Simulation summary

3R-GaSe, freestanding sheet, 3-layer slab | PBE+D3(BJ) | cleavage energy: 0.33 J/m2
BiAlS3 [P3m1], sheet, 3 layers | PBE+D4 | cleavage energy: 0.41 J/m2
PdTa2S3Se3 [Cm], freestanding sheet, 1-layer-thick film | PBE+D3(BJ) | cleavage energy: 0.52 J/m2
InTe [R3m], freestanding sheet, 2-layer slab | PBE+D3(BJ) | cleavage energy: 0.33 J/m2
ordered Hf0.5Zr0.5S2 [P2/m], freestanding sheet, 1-layer-thick film | PBE+D3(BJ) | cleavage energy: 0.40 J/m2
ordered Sn0.5Ge0.5Sb2Te4 [P2/m], freestanding sheet, 1-layer-thick film | rev-vdW-DF2 (remark: doubtful) | cleavage energy: 0.35 J/m2
CdI2-type FeBr2, freestanding sheet, 1-layer-thick film | LDA | cleavage energy: 0.22 J/m2
SnPtSe4 [P2/m], freestanding sheet, 1-layer-thick film | optB88-vdW | cleavage energy: 0.40 J/m2
WMoSTe3 [Cm], sheet, 3 layers | PET-OMat-S+D3(BJ) (machine-learned potential) | cleavage energy: 0.59 J/m2
GeBi2Se2Te2 [R3m], freestanding sheet, 2-layer slab | LDA | cleavage energy: 0.31 J/m2
Sb2SeTe2 [R3m], sheet, 1 layer | MACE-MPA-0+D3(BJ) (machine-learned potential) | cleavage energy: 0.51 J/m2
Hg2PBr [R3m], freestanding sheet, 1-layer-thick film | PBE+D3(BJ) | cleavage energy: 0.31 J/m2